DFT results

non-SCC DFTB (tight binding) gives beta-quartz SiO2 (biaxial ε∥ = -3%, (10-10) plane) a lowest zone-centre optic mode frequency (negative when imaginary) of -113.8 1/cm.
MACE-MPA-0 (machine-learned potential) gives BaSeTe (Cc) a lowest zone-centre optic mode frequency (negative when imaginary) of 29.98 1/cm.
PET-OMAD-S (machine-learned potential) predicts that KNbH3 (Pm-3m) (+2% biaxial strain in the (111) plane) has a lowest zone-centre optic mode frequency (negative when imaginary) of 99.30 1/cm.
SevenNet-l3i5 (machine-learned potential) gives ordered Ge0.25Si0.75 (Pmn2_1) ((010)-plane biaxial strain: +3%, cell clamped out of plane) a lowest zone-centre optic mode frequency (negative when imaginary) of 110.7 1/cm.
LDA predicts that rock salt InSb (biaxial ε∥ = +0.5%, (001) plane) has a lowest zone-centre optic mode frequency (negative when imaginary) of 102.9 1/cm.
PET-OMat-S (machine-learned potential) predicts that ZrN (P63/mmc) (+0.75% biaxial strain in the (10-10) plane) has a lowest zone-centre optic mode frequency (negative when imaginary) of 159.7 1/cm.
vdW-DF2 gives Mg2SbI (R3m) a lowest zone-centre optic mode frequency (negative when imaginary) of 18.45 1/cm.
PBEsol predicts that CSiO4 (F-43m) has a lowest zone-centre optic mode frequency (negative when imaginary) of -210.2 1/cm.
MACE-MPA-0+D3(BJ) (machine-learned potential) gives GaScO3 (P3m1) a lowest zone-centre optic mode frequency (negative when imaginary) of 96.14 1/cm.
PBEsol predicts that RbPb2PBr2 (P-6m2) has a lowest zone-centre optic mode frequency (negative when imaginary) of 38.77 1/cm.
PBE+D3(BJ) predicts that HfSSe (P3m1) (uniaxial [11-20] strain of +2%) has a lowest zone-centre optic mode frequency (negative when imaginary) of 109.2 1/cm.
r²SCAN gives fluorite-type CoSi2 (Fm-3m) (+4.5% shear strain between [001] and [110]) a lowest zone-centre optic mode frequency (negative when imaginary) of 326.9 1/cm.
PBEsol gives intermetallic TiW (Pm-3m) (uniaxial ε_[111] = +2.4%, ε⊥ = 0) a lowest zone-centre optic mode frequency (negative when imaginary) of 234.9 1/cm.
PBEsol gives Li2WO4 (Fd-3m) (+1.2% biaxial strain in the (001) plane) a lowest zone-centre optic mode frequency (negative when imaginary) of 93.32 1/cm and a ⟨ε∞⟩ of 3.404.
CHGNet 0.3.0 (machine-learned potential) gives a 2D sheet of MoSSe (in the unit cell of GeSSe) a lowest zone-centre optic mode frequency (negative when imaginary) of 158.7 1/cm.
r2SCAN+D3(BJ) predicts that the magnesium tin nitride MgSnN2 (P3m1) (biaxial ε∥ = -3%, (0001) plane) has a lowest zone-centre optic mode frequency (negative when imaginary) of 118.3 1/cm.
PBE gives the yttrium aluminum nitride YAl3N4 (Cmmm) (biaxial ε∥ = +3%, (001) plane) (remark: doubtful) a lowest zone-centre optic mode frequency (negative when imaginary) of -67.91 1/cm.
SevenNet-0 (machine-learned potential) predicts that the barium zinc iron hydride BaZnFeH6 (F-43m) has a lowest zone-centre optic mode frequency (negative when imaginary) of -576.2 1/cm.
LDA predicts that ordered Hg0.5Cd0.5Se0.5Te0.5 (P3m1) has a lowest zone-centre optic mode frequency (negative when imaginary) of 21.57 1/cm.
PBEsol gives intermetallic TiMo (Cmmm) a lowest zone-centre optic mode frequency (negative when imaginary) of 175.3 1/cm.
SevenNet-0 (machine-learned potential) predicts that SnSi2Ge3 (Imm2) (uniaxial [001] strain of +1%) has a lowest zone-centre optic mode frequency (negative when imaginary) of 67.33 1/cm.
PBE predicts that cubic RuSe2 has a lowest zone-centre optic mode frequency (negative when imaginary) of 127.5 1/cm.
MACE-MPA-0 (machine-learned potential) gives ordered HgSe0.5Te0.5 (R3m) (pressurized to 3 GPa) a lowest zone-centre optic mode frequency (negative when imaginary) of 17.62 1/cm.
EAM (force field) predicts that Fe2CoNi2 (I4mm) (remark: doubtful: it relaxed to a cell whose proportions differ from the given one's by over 8%) has a lowest zone-centre optic mode frequency (negative when imaginary) of 159.6 1/cm.